Computed values

When LaPtIn (P-62m) is calculated with TPSS (remark: doubtful: it includes the strain energy of another functional's geometry), the energy of formation is -0.95 eV per atom. When ilmenite-type ZnSnO3 (R-3) is calculated with LDA (remark: doubtful: it includes the strain energy of another functional's geometry), the energy of formation is -1.83 eV per atom. We ran r²SCAN+D3(BJ)-ATM+SOC on PtAgCuZn (Pmm2) (remark: doubtful: it includes the strain energy of another functional's geometry) and found that its energy of formation is -0.11 eV per atom. When OsRuB4 (Pmm2) is calculated with PET-OMat-S (machine-learned potential), the energy of formation is -0.24 eV per atom.